Calculated properties

formula; symmetry; theory; result
C18H12N6; P-1; r2SCAN+rVV10; "average Bader charge of C 0.37 e; average Bader charge of H 0.08 e; average Bader charge of N -1.27 e"
rhombohedral BaPdGe2; R-3m; r2SCAN; "unscreened Drude plasma frequency ħω_p 3.89 eV; minimum unscreened plasma energy over polarizations 2.77 eV; position of the lowest plasmon resonance 11.86 eV; solar energy absorption of an opaque layer 52 %; daylight transmission at 10 nm thickness 38 %; bandwidth of hyperbolic dispersion 0.00 eV"